First-principles data

With HSE06 ΔSCF on r²SCAN+rVV10 geometries, we obtain for a surface C atom (bonded to 2 H and O, and to O of the adsorbate; 0.1 Å below the adsorbate-free surface's top heavy atom) beside reacted atomic O (turned into OH (with H from the slab, on C)) on low-cristobalite SiO<sub>2</sub>(101) covered with OCH<sub>3</sub> at an areal density of 4.9 nm⁻² (adsorbed at a surface density of 0.61 × 10¹⁴ per cm²) (remark: its lab check passed, but had no case like this; other products may be lower) a C 1s binding energy (referenced to the vacuum level of the adsorbate-free surface, calibrated to one measured line) of 292.65 eV. Calculations on a C atom (bonded to 3 H and Al; C-Al 1.95 Å) of intact adsorbed AlMe3 on F-covered Si(100)-p(2×1) with all dimers doubly occupied (one F per dimer Si) (adsorbed at a surface density of 0.85 × 10¹⁴ per cm²) with r²SCAN ΔSCF on r²SCAN+rVV10 geometries (remark: its lab check passed, but had no case like this; at best metastable, as a reacted form is lower) yield a C 1s binding energy (referenced to the vacuum level of the adsorbate-free surface, calibrated to one measured line) of 288.44 eV. Calculations on a C atom (bonded to 2 O, and to O and Zr of the surface) of intact adsorbed CO2 on monoclinic ZrO<sub>2</sub>(-111) hydroxylated to 4.5 bridged OH groups/nm² (adsorbed at a surface density of 0.75 × 10¹⁴ per cm²) with PBEsol ΔSCF on r²SCAN+rVV10 geometries (remark: its lab check passed, but had no case like this; a bond of the surface opens; less sure, as electrons probably drifted into a level that the hole pulls down) yield a C 1s binding energy (referenced to the vacuum level of the adsorbate-free surface, calibrated to one measured line) of 294.18 eV. With PBEsol ΔSCF on r²SCAN+rVV10 geometries, we obtain for a C atom (in C6H17HfN2O; bonded to 3 H and N; one of 2 alike) of the adsorbed product of the step O-Hf(NEtMe)3* + H2O → O-Hf(NEtMe)2(OH)* + HNEtMe (earlier: Hf(NEtMe)4 binds at O-H and loses NEtMe as HNEtMe) on OH-terminated amorphous HfO<sub>2</sub> (6.7 OH nm⁻²) (adsorbed at a surface density of 0.84 × 10¹⁴ per cm²) (remark: its lab check passed, but had no case like this; one small patch, and a learned potential made the glass; the product may have lower forms) a C 1s binding energy (referenced to the vacuum level of the adsorbate-free surface, calibrated to one measured line) of 289.60 eV. With r²SCAN ΔSCF on r²SCAN+rVV10 geometries, we obtain for a C atom (in C3H8N; bonded to 3 H and N) of reacted Hf(NEtMe)4 (split into C9H24HfN3 (on Mo and O) and C3H8N (on Mo)) on Mo(110), with half a layer of O in threefold hollows (2×1) (coverage 0.55 per nm²) (remark: its lab check passed, but had no case like this; other products may be lower) a C 1s BE (vs. E<sub>F</sub>, one-point calibration to experiment) of 285.06 eV. Calculations on a C atom (in CHO2; bonded to H and 2 O) of the adsorbed product of the step OH* + HCOOH → O2CH* + H2O on hydroxylated wurtzite ZnO(0001) (5.6 bridging OH/nm²) (adsorbed at a surface density of 0.92 × 10¹⁴ per cm²) with r²SCAN ΔSCF on r²SCAN+rVV10 geometries (remark: the slab has an unscreened polarization field; the slab's own field lowers the top's lines by roughly 0.2 eV against the substrate's; the product may have lower forms; less sure, as electrons probably drifted into a level that the hole pulls down) yield a C 1s binding energy (referenced to the vacuum level of the adsorbate-free surface, calibrated to one measured line) of 291.83 eV. With HSE06 ΔSCF on r²SCAN+rVV10 geometries, we obtain for a C atom (bonded to 2 F and C, and to N of the surface; one of 2 alike) of intact adsorbed hexafluorobutadiene on clean GaN(10-10) (adsorbed at a surface density of 1.01 × 10¹⁴ per cm²) (remark: its lab check passed, but had no case like this) a C 1s binding energy (referenced to the vacuum level of the adsorbate-free surface, calibrated to one measured line) of 294.65 eV. With PBEsol ΔSCF on r²SCAN+rVV10 geometries, we obtain for a C atom (bonded to 3 C and N; C-C 1.53 Å, C-N 1.56 Å) of intact adsorbed SiH2(NHtBu)2 on clean β-Si<sub>3</sub>N<sub>4</sub>(0001) surface (adsorbed at a surface density of 0.67 × 10¹⁴ per cm²) (remark: its lab check passed, but had no case like this; the surface is metastable, as it has a lower form; partly dissociated, with a bond stretched by over 18%; at best metastable, as a reacted form is lower) a C 1s binding energy (referenced to the vacuum level of the adsorbate-free surface, calibrated to one measured line) of 292.16 eV. With PBEsol ΔSCF on r²SCAN+rVV10 geometries, we obtain for a C atom (bonded to O and 2 C; one of 2 alike) of intact adsorbed acetylacetone (enol) on (0001) face of alpha-phase Al<sub>2</sub>O<sub>3</sub>, hydroxylated to 5.1 terminally bound and 5.1 bridge-bonded OH per nm² (adsorbed at a surface density of 0.73 × 10¹⁴ per cm²) (remark: a bond of the surface opens; less sure, as electrons probably drifted into a level that the hole pulls down) a C 1s binding energy (referenced to the vacuum level of the adsorbate-free surface, calibrated to one measured line) of 293.52 eV. With RPBE ΔSCF on r²SCAN+rVV10 geometries, we obtain for a C atom (in C6H18N3Ti; bonded to 3 H and N; one of 6 alike) of the adsorbed product of the step Ti(NMe2)4 → Ti(NMe2)3* + NMe2* on W(110)-(2×1) with 0.5 ML of O in threefold hollow sites (adsorbed at a surface density of 0.88 × 10¹⁴ per cm²) (remark: its lab check passed, but had no case like this; the product may have lower forms) a C 1s BE (vs. E<sub>F</sub>, one-point calibration to experiment) of 285.20 eV. Calculations on a C atom (in C13H17HfO; bonded to 3 H and O) of reacted Hf(MeCp)2Me(OMe) (split into C13H17HfO (on O) and CH3 (on Ru)) on Ru(0001) slab with an ordered (2×2) overlayer of O adatoms in threefold hcp positions (¼ monolayer) (adsorbed at a surface density of 0.57 × 10¹⁴ per cm²) with r²SCAN ΔSCF on r²SCAN+rVV10 geometries (remark: its lab check passed, but had no case like this; other products may be lower) yield a C 1s BE (vs. E<sub>F</sub>, one-point calibration to experiment) of 286.01 eV. With PBEsol ΔSCF on r²SCAN+rVV10 geometries, we obtain for a C atom (bonded to 3 H and S) of intact adsorbed MeSH on bare TiO<sub>2</sub> anatase (101) surface (adsorbed at a surface density of 0.86 × 10¹⁴ per cm²) (remark: its lab check passed, but had no case like this) a C 1s binding energy (referenced to the vacuum level of the adsorbate-free surface, calibrated to one measured line) of 291.01 eV.